MgZr₆Bi₂ in P6̄2m, (101̄0) surface, film thickness 20.2 Å
functional: MGGAC
work function Φ: 3.50 eV

Zr4CoGa in P4/mcc, (101) surface, 8.3 Å film
functional: vdW-DF-C09
work function Φ: 3.20 eV

Ti₅MoCu₂ in I4/mmm, (100) surface, film thickness 6.7 Å
functional: PBEsol
work function Φ: 4.29 eV

CuZnBi, Se substitutional on Bi in a sheet, on 1 of 8 sublattice sites
functional: PBEsol
remark: doubtful
work function Φ: 3.95 eV

WSeTe in C2/m, sheet, 2 monolayers
functional: HLE17
work function Φ: 5.84 eV

Cu₂Al in Cmcm, (001) surface, film thickness 4.2 Å
functional: r2SCAN
work function Φ: 4.83 eV

Ta₂Ru in P4/mmm, (110) surface, film thickness 4.5 Å
functional: PBEsol
work function Φ: 4.52 eV

CaC₁₂ in P6/mmm, sheet, 3 monolayers
functional: rev-vdW-DF2
work function Φ: 3.78 eV

Zr2Ni4InGa in P-3m1, (11-20) surface, 10.4 Å film
functional: HSE06
work function Φ: 4.27 eV

Hf₂ZrNbN₃ in R3m, (112̄0) surface, film thickness 6.3 Å
functional: PBEsol
work function Φ: 3.45 eV

AlY in Pm3̄m, (110) surface, film thickness 7.6 Å
functional: LDA
work function Φ: 3.86 eV

Pt₃Ni in R3̄m, (112̄0) surface, film thickness 4.1 Å
functional: r2SCAN
work function Φ: 4.86 eV

RhPt₅, (100) film, t ≈ 10 Å, outermost Pt atoms replaced with Pd
functional: HSE06
work function Φ: 5.10 eV

Y2TeSe in P4mm, (110) surface, 8.7 Å film
functional: HSE06
work function Φ: 2.68 eV

AgCrTe₂ in R3̄m, (112̄0) surface, film thickness 3.9 Å
functional: MGGAC
work function Φ: 5.53 eV

Ni2Cu in I41/amd, (101) surface, 10.3 Å film
functional: PBEsol
work function Φ: 4.83 eV